Computed values

Calculations on Ce2TaNbN6 (P21/c) with r2SCAN yield a Nb–N nearest-neighbor distance of 2.07 angstrom, a Ta–N nearest-neighbor distance of 2.07 angstrom and a Ce–N nearest-neighbor distance of 2.31 angstrom. With r2SCAN, we obtain for GeO2 (germanium oxide) (C2) a Ge–O nearest-neighbor distance of 1.73 angstrom.